BiIBr2 (space group Pnma) by r²SCAN+D3 => m*e along the lightest axis 0.26 m_0, effective electron mass mn* in the direction of largest mass 3.48 m_0, electron DOS mass 1.91 m_0, energy of the next band above the CBM at the same k-point, relative to the CBM 0.07 eV, minimum interband spacing to the next-higher band over near-edge electron states 0.00 eV, smallest principal effective mass of holes 1.39 m_0